Relaxed structures from a DFT study of Co(Me-amd)2 adsorbed on Si-terminated CoSi2(111) precovered with 2.7 N(CH3)2 per nm²

They can include metastable forms and reference structures, such as a clean host or a free molecule. Learned potentials proposed many of the starting structures, and made any amorphous part.

A slab (C16Co49H42N8Si96, net moment 1.1 μB), relaxed in rev-vdW-DF2 with the first 72 atoms held:
211
Lattice="13.1029 0 0 -6.5515 11.3475 0 0 0 35" pbc="T T F"
Si 4.368 0 6
Si 10.919 0 6
Si 1.092 1.891 6
Si 7.643 1.891 6
Si -2.184 3.783 6
Si 4.368 3.783 6
Si 1.092 5.674 6
Si 7.643 5.674 6
Si -2.184 7.565 6
Si 4.368 7.565 6
Si -5.46 9.456 6
Si 1.092 9.456 6
Co 2.184 0 6.772
Co 8.735 0 6.772
Co -1.092 1.891 6.772
Co 5.46 1.891 6.772
Co 2.184 3.783 6.772
Co 8.735 3.783 6.772
Co -1.092 5.674 6.772
Co 5.459 5.674 6.772
Co -4.368 7.565 6.772
Co 2.184 7.565 6.772
Co -1.092 9.456 6.772
Co 5.459 9.456 6.772
Si 0 0 7.544
Si 6.551 0 7.544
Si 3.276 1.891 7.544
Si 9.827 1.891 7.544
Si 0 3.783 7.544
Si 6.551 3.783 7.544
Si -3.276 5.674 7.544
Si 3.276 5.674 7.544
Si 0 7.565 7.544
Si 6.551 7.565 7.544
Si -3.276 9.456 7.544
Si 3.276 9.456 7.544
Si 2.184 0 9.088
Si 8.735 0 9.088
Si -1.092 1.891 9.088
Si 5.46 1.891 9.088
Si 2.184 3.783 9.088
Si 8.735 3.783 9.088
Si -1.092 5.674 9.088
Si 5.459 5.674 9.088
Si -4.368 7.565 9.088
Si 2.184 7.565 9.088
Si -1.092 9.456 9.088
Si 5.459 9.456 9.088
Co 0 0 9.861
Co 6.551 0 9.861
Co 3.276 1.891 9.861
Co 9.827 1.891 9.861
Co 0 3.783 9.861
Co 6.551 3.783 9.861
Co -3.276 5.674 9.861
Co 3.276 5.674 9.861
Co 0 7.565 9.861
Co 6.551 7.565 9.861
Co -3.276 9.456 9.861
Co 3.276 9.456 9.861
Si 4.368 0 10.633
Si 10.919 0 10.633
Si 1.092 1.891 10.633
Si 7.643 1.891 10.633
Si -2.184 3.783 10.633
Si 4.368 3.783 10.633
Si 1.092 5.674 10.633
Si 7.643 5.674 10.633
Si -2.184 7.565 10.633
Si 4.368 7.565 10.633
Si -5.46 9.456 10.633
Si 1.092 9.456 10.633
Si 0.01 0.011 12.177
Si 6.558 0.017 12.183
Si 3.283 1.9 12.174
Si 9.815 1.88 12.182
Si -0.017 3.797 12.177
Si 6.536 3.776 12.182
Si -3.272 5.682 12.173
Si 3.28 5.669 12.193
Si 0.006 7.547 12.177
Si 6.561 7.556 12.181
Si 3.272 9.445 12.172
Si -3.278 9.482 12.186
Co 1.105 1.919 12.922
Co 7.659 5.65 12.941
Co -2.181 7.576 12.917
Co 1.086 9.447 12.912
Co 4.377 11.32 12.93
Co 4.385 0.032 12.962
Co 7.633 1.911 12.984
Co 4.361 3.768 12.98
Co 10.888 3.789 12.95
Co 1.097 5.659 12.966
Co 4.374 7.579 12.952
Co 7.626 9.464 12.953
Si 12.007 1.893 13.639
Si 2.187 0.016 13.681
Si -1.099 5.68 13.705
Si 5.463 5.678 13.679
Si -4.362 7.573 13.681
Si 2.178 7.559 13.711
Si -1.092 9.459 13.691
Si 2.18 11.335 13.668
Si 5.469 1.901 13.802
Si 2.185 3.788 13.776
Si 8.729 3.773 13.782
Si 5.467 9.445 13.77
Si 1.057 1.916 15.2
Si 10.859 3.783 15.242
Si 7.707 5.636 15.227
Si -2.182 7.57 15.22
Si 4.37 7.597 15.25
Si 1.074 9.428 15.206
Si 4.394 11.272 15.215
Si 4.384 0.023 15.261
Si 7.656 1.9 15.288
Si 4.344 3.757 15.286
Si 1.054 5.656 15.277
Si 7.616 9.455 15.259
Co 11.985 1.892 15.911
Co 2.184 0.019 15.968
Co -1.116 5.665 16.012
Co 5.473 5.699 15.965
Co 2.141 7.552 16.022
Co 8.715 7.577 15.98
Co -1.103 9.455 15.996
Co 2.2 11.34 15.953
Co 5.516 1.91 16.227
Co 2.189 3.746 16.176
Co 8.758 3.778 16.243
Co 5.439 9.441 16.216
Si -0.001 0.069 16.566
Si 6.557 3.898 16.617
Si 3.308 5.719 16.554
Si -3.281 9.447 16.617
Si 3.176 9.47 16.645
Si 0.067 11.267 16.61
Si 3.254 1.844 16.687
Si 9.901 1.765 16.689
Si -0.09 3.77 16.651
Si -3.267 5.776 16.676
Si 6.62 7.478 16.742
Si -0.071 7.586 16.796
N 1.09 3.69 18.039
N 4.421 1.905 18.083
N 9.333 2.761 18.092
N 5.976 8.542 18.089
H 0.994 1.578 18.328
H 1.175 5.796 18.32
H 7.491 1.741 18.355
H -1.964 3.857 18.367
H 4.332 4.011 18.36
H 4.194 7.417 18.373
H -5.317 9.622 18.391
H -2.141 11.143 18.368
C 4.555 0.723 18.933
C 1.058 2.505 18.911
C 4.546 3.098 18.928
C 1.252 4.868 18.899
C 6.869 9.35 18.93
C 8.269 2.233 18.952
C 10.348 3.375 18.956
C 4.919 8.002 18.953
H 8.598 7.259 19.072
H 6.348 10.275 19.237
H 5.569 3.165 19.335
H 5.562 0.702 19.381
H 2.24 4.838 19.392
H 2.058 8.009 19.359
H 4.393 8.836 19.447
H 1.966 2.471 19.534
H 7.817 3.06 19.527
H 0.183 2.557 19.585
H 10.801 2.61 19.616
H 9.874 4.148 19.575
Co -1.228 7.679 19.638
H 3.805 0.76 19.745
H 8.687 1.494 19.664
H 0.457 4.883 19.661
H 5.36 7.349 19.73
H 3.849 3.035 19.784
H 7.14 8.788 19.841
H 2.161 9.729 19.757
H 8.39 5.715 19.905
N 0.256 8.847 19.94
N -2.787 6.599 20.02
C 8.878 6.707 19.978
C 1.687 8.774 20.055
N -1.797 9.4 20.324
C -0.513 9.693 20.608
H -3.826 9.822 20.597
N -0.816 6.2 20.844
H 8.46 7.225 20.864
C -2.135 5.996 21.006
H 2.029 8.521 21.079
C -2.897 9.759 21.184
H 0.916 11.177 21.195
H 1.137 6.166 21.576
C -0.011 10.722 21.575
H 5.806 0.171 21.749
H -2.743 10.737 21.673
H 9.331 4.934 21.918
C 0.107 6.079 21.949
H -3.06 9.013 21.989
C -2.761 5.282 22.166
H -2.154 4.419 22.472
H 0.02 5.1 22.454
H 0.226 10.256 22.547
H -0.038 6.866 22.717
H -2.843 5.956 23.036

A slab (C8Co48H24N4Si96), relaxed in rev-vdW-DF2 with the first 72 atoms held:
180
Lattice="13.1029 0 0 -6.5515 11.3475 0 0 0 30" pbc="T T F"
Si 4.368 0 6
Si 10.919 0 6
Si 1.092 1.891 6
Si 7.643 1.891 6
Si -2.184 3.783 6
Si 4.368 3.783 6
Si 1.092 5.674 6
Si 7.643 5.674 6
Si -2.184 7.565 6
Si 4.368 7.565 6
Si -5.46 9.456 6
Si 1.092 9.456 6
Co 2.184 0 6.772
Co 8.735 0 6.772
Co -1.092 1.891 6.772
Co 5.46 1.891 6.772
Co 2.184 3.783 6.772
Co 8.735 3.783 6.772
Co -1.092 5.674 6.772
Co 5.459 5.674 6.772
Co -4.368 7.565 6.772
Co 2.184 7.565 6.772
Co -1.092 9.456 6.772
Co 5.459 9.456 6.772
Si 0 0 7.544
Si 6.551 0 7.544
Si 3.276 1.891 7.544
Si 9.827 1.891 7.544
Si 0 3.783 7.544
Si 6.551 3.783 7.544
Si -3.276 5.674 7.544
Si 3.276 5.674 7.544
Si 0 7.565 7.544
Si 6.551 7.565 7.544
Si -3.276 9.456 7.544
Si 3.276 9.456 7.544
Si 2.184 0 9.088
Si 8.735 0 9.088
Si -1.092 1.891 9.088
Si 5.46 1.891 9.088
Si 2.184 3.783 9.088
Si 8.735 3.783 9.088
Si -1.092 5.674 9.088
Si 5.459 5.674 9.088
Si -4.368 7.565 9.088
Si 2.184 7.565 9.088
Si -1.092 9.456 9.088
Si 5.459 9.456 9.088
Co 0 0 9.861
Co 6.551 0 9.861
Co 3.276 1.891 9.861
Co 9.827 1.891 9.861
Co 0 3.783 9.861
Co 6.551 3.783 9.861
Co -3.276 5.674 9.861
Co 3.276 5.674 9.861
Co 0 7.565 9.861
Co 6.551 7.565 9.861
Co -3.276 9.456 9.861
Co 3.276 9.456 9.861
Si 4.368 0 10.633
Si 10.919 0 10.633
Si 1.092 1.891 10.633
Si 7.643 1.891 10.633
Si -2.184 3.783 10.633
Si 4.368 3.783 10.633
Si 1.092 5.674 10.633
Si 7.643 5.674 10.633
Si -2.184 7.565 10.633
Si 4.368 7.565 10.633
Si -5.46 9.456 10.633
Si 1.092 9.456 10.633
Si 6.565 0.002 12.192
Si 13.096 0.006 12.168
Si 3.291 1.87 12.185
Si 9.802 1.91 12.184
Si -0.009 3.802 12.184
Si 6.556 3.779 12.173
Si -3.266 5.694 12.177
Si 3.294 5.651 12.181
Si 6.539 7.549 12.182
Si 0.014 7.569 12.174
Si 3.256 9.448 12.179
Si -3.261 9.479 12.176
Co 10.908 0.009 12.902
Co 1.087 1.895 12.906
Co 1.116 5.693 12.941
Co 7.657 5.657 12.944
Co -2.16 7.599 12.942
Co -5.461 9.462 12.894
Co 7.628 1.916 12.992
Co 4.39 3.746 12.952
Co 10.895 3.795 12.957
Co 4.344 7.558 12.954
Co 1.082 9.436 12.991
Co -2.151 11.345 12.996
Si -4.361 7.58 13.648
Si 2.179 0.003 13.682
Si 8.735 0.005 13.678
Si -1.097 1.905 13.681
Si 2.188 3.772 13.673
Si -1.085 5.688 13.674
Si 5.463 5.663 13.689
Si 5.448 9.458 13.66
Si 5.464 1.877 13.814
Si 8.731 3.793 13.796
Si 2.191 7.559 13.792
Si -1.078 9.467 13.806
Si 10.945 0.03 15.179
Si 1.06 1.87 15.2
Si 4.377 3.744 15.248
Si 1.119 5.688 15.24
Si 7.665 5.699 15.239
Si -2.174 7.622 15.232
Si 7.588 9.465 15.176
Si 7.636 1.951 15.307
Si 10.888 3.798 15.263
Si 4.354 7.575 15.262
Si 1.096 9.411 15.292
Si -2.208 11.325 15.302
Co -4.36 7.591 15.927
Co -1.1 1.912 15.989
Co 2.173 3.766 15.963
Co -1.097 5.678 15.952
Co 5.461 5.663 15.976
Co 5.431 9.474 15.957
Co -4.402 11.318 15.982
Co 2.188 11.339 15.96
Co 5.423 1.851 16.242
Co 8.707 3.796 16.224
Co 2.205 7.56 16.249
Co -1.089 9.434 16.244
Si 9.857 1.816 16.625
Si 3.153 1.861 16.622
Si 0.018 3.784 16.632
Si 3.288 5.593 16.617
Si -3.235 5.763 16.643
Si -0.008 7.46 16.649
Si 6.564 7.597 16.577
Si 0.069 11.321 16.57
Si 13.079 0.004 16.675
Si 6.51 3.838 16.735
Si -3.424 9.45 16.737
Si 3.344 9.578 16.735
N 5.936 2.812 18.13
N 9.293 4.821 18.086
N 2.762 8.53 18.102
N -2.227 9.44 18.11
H 7.492 5.928 18.347
H 4.367 0.199 18.366
H 7.801 1.825 18.393
H -2.006 3.727 18.358
H 4.11 3.867 18.416
H -2.254 7.334 18.388
H 4.603 7.497 18.354
H 0.928 9.563 18.385
C 10.278 4.151 18.949
C 8.264 5.426 18.945
C 3.754 7.851 18.949
C 6.912 2.104 18.97
C 4.854 3.305 18.994
C -2.171 8.255 18.977
C 1.683 9.023 18.969
C -2.137 10.63 18.967
H 6.456 1.194 19.39
H 3.282 6.985 19.445
H 4.348 2.457 19.486
H 9.789 3.336 19.509
H -1.213 8.233 19.522
H 1.202 8.168 19.476
H -1.184 10.609 19.524
H 7.791 4.651 19.568
H 8.72 6.175 19.618
H -2.401 4.872 19.673
H -2.996 8.286 19.713
H 4.13 8.547 19.721
H 2.096 9.705 19.736
H -2.969 10.642 19.695
H 7.223 2.743 19.817
H 5.267 3.969 19.776
